Computed values

| compound | symmetry | theory | formation energy referenced to the Cc phases of V2O5 and Nb2O5 [meV/atom] |
|---|---|---|---|
| Nb3VO10 | P1 | HSE03 | -13.18 |